First-principles data

| Crystal | Symmetry | Theory | Remark | WTe₂–WS₂ mixing energy (Pmn21 endmembers as reference) [meV/atom] |
|---|---|---|---|---|
| monoclinic ordered WTe₀.₇₅S₁.₂₅ | Pm | MS-PBEl | doubtful: it includes the strain energy of another functional's geometry | -20.00 |
| monoclinic ordered WTe₀.₂₅S₁.₇₅ | Pm | vdW-DF2 | doubtful: it includes the strain energy of another functional's geometry | -3.574 |